Simulation summary

At the HSE06 level, a Fe-for-Al substitution in Al<sub>2</sub>MgO<sub>4</sub> spinel shows a minimum Fe–O interatomic distance in charge state +2 of 1.85 Å, a displacement of Fe from the lattice site in charge state +2 of 0.00 Å, a minimum Fe–O interatomic distance in charge state +1 of 1.88 Å, a displacement of Fe from the lattice site in charge state +1 of 0.00 Å, a minimum Fe–O interatomic distance in charge state 0 of 2.00 Å and a displacement of Fe from the lattice site in charge state 0 of 0.00 Å.